Formula; Space group; Functional; Result; experiment
Na2HfF6; C2/c; r²SCAN; "density ρ 4.88 g/cm³; energy of cohesion 5.16 eV atom⁻¹"; -
SnFeLiO4; Imma; r2SCAN+U; "density ρ 5.06 g/cm³; energy above the lowest-energy combination of other phases 42 meV atom⁻¹"; SnFeLiO4 (ramsdellite, Pnma): density 5.32 g/cm³ (powder, high-temperature form)